DFT results

According to r2SCAN+rVV10, the reaction GaCl3(g) → GaCl2* + Cl* (dissociative adsorption) at two atoms of one trimer (bare As and bare As) on clean InAs(111)B-2×2 (1.92 nm² cell) has a Ga-As distance at the transition state (a bond that the reaction forms) of 2.61 Å, a Cl-As distance at the transition state (a bond that the reaction forms) of 2.56 Å, a Ga-Cl distance at the transition state (a bond that the reaction breaks) of 3.03 Å and a lower bound on the transition state's imaginary frequency of 121 cm-1.